| Formula | Space group | System | Functional | ΔE relative to the Amm2 ordered structure (58% unlike pairs) [meV/atom] |
|---|---|---|---|---|
| tantalum niobium nitride TaNbN2 | Amm2, orthorhombic | ordered, space group Amm2, 42% unlike pairs | PET-OMAD-S (machine-learned potential) | 0.098 |